DFT results

Sr₂Mn₂OTe₂F₂ (I4/mmm, #139) (at the lattice parameters of Sr₂Mn₂OSe₂F₂) was studied in r2SCAN, where its wavenumber of the lowest-lying optical phonon at the Brillouin zone centre (negative if imaginary) equals 82.46 cm⁻¹.

Hg₂Mg₂Se₃Te (P4̄m2, #115) (under biaxial strain of +1.6% in the (100) plane) was studied in HSE06, where its wavenumber of the lowest-lying optical phonon at the Brillouin zone centre (negative if imaginary) equals 19.00 cm⁻¹.

Within r2SCAN+D3(BJ)-ATM, LaHfSbO₆ (P312, #149) is found to have a wavenumber of the lowest-lying optical phonon at the Brillouin zone centre (negative if imaginary) of 96.90 cm⁻¹, an average ε∞ of 3.817, a static refractive index n(0) averaged over directions of 1.954 and an extraordinary minus ordinary refractive index of -0.122.

Ti₃C₂P (P6₃/mmc, #194) was studied in PET-MAD-S 1.6 (machine-learned potential), where its wavenumber of the lowest-lying optical phonon at the Brillouin zone centre (negative if imaginary) equals 119.0 cm⁻¹.

Within LDA+SOC, Fr₂KYCl₆ (Fm3̄m, #225) is found to have a wavenumber of the lowest-lying optical phonon at the Brillouin zone centre (negative if imaginary) of -41.22 cm⁻¹.

RaAuSeF (P4/nmm, #129) was studied in HSE06, where its wavenumber of the lowest-lying optical phonon at the Brillouin zone centre (negative if imaginary) equals -55.27 cm⁻¹.

Within PET-OMat-S (machine-learned potential), LaAs₂P (Pm, #6) is found to have a wavenumber of the lowest-lying optical phonon at the Brillouin zone centre (negative if imaginary) of 66.45 cm⁻¹.

Within PBEsol, MgAgCl₃ (P3̄1m, #162) (under biaxial strain of +2.4% in the (112̄0) plane) is found to have a wavenumber of the lowest-lying optical phonon at the Brillouin zone centre (negative if imaginary) of 37.12 cm⁻¹, an average ε∞ of 3.450 and a static refractive index n(0) averaged over directions of 1.857.

Within PET-OMat-S (machine-learned potential), AlZr₃Ti₂ (P4/mmm, #123) is found to have a wavenumber of the lowest-lying optical phonon at the Brillouin zone centre (negative if imaginary) of 80.20 cm⁻¹.

Within LDA, WH (P6₃/mmc, #194) (under biaxial strain of -4.5% in the (0001) plane) is found to have a wavenumber of the lowest-lying optical phonon at the Brillouin zone centre (negative if imaginary) of 151.5 cm⁻¹.

Within PBEsol, NaSbSe₂ (R3̄m, #166) is found to have a wavenumber of the lowest-lying optical phonon at the Brillouin zone centre (negative if imaginary) of 76.13 cm⁻¹.

BaCuAl₆ (P4/mmm, #123) was studied in PET-OMAD-S (machine-learned potential), where its wavenumber of the lowest-lying optical phonon at the Brillouin zone centre (negative if imaginary) equals 60.28 cm⁻¹.

Within PET-OMat-S (machine-learned potential), Ta₂AlC (R3m, #160) (at the lattice parameters of Ta₂InC) is found to have a wavenumber of the lowest-lying optical phonon at the Brillouin zone centre (negative if imaginary) of 114.1 cm⁻¹.

Within PBEsol, SnHg₃Se₂Te₂ (Fmm2, #42) (at the lattice parameters of SnPb₃Se₂Te₂) is found to have a wavenumber of the lowest-lying optical phonon at the Brillouin zone centre (negative if imaginary) of -38.11 cm⁻¹.

Within r2SCAN, Li₂ZnSnS₃Se (P1, #1) is found to have a wavenumber of the lowest-lying optical phonon at the Brillouin zone centre (negative if imaginary) of 88.36 cm⁻¹.

Within PET-OMat-S (machine-learned potential), MgRh₂ (Fd3̄m, #227) is found to have a wavenumber of the lowest-lying optical phonon at the Brillouin zone centre (negative if imaginary) of 38.11 cm⁻¹.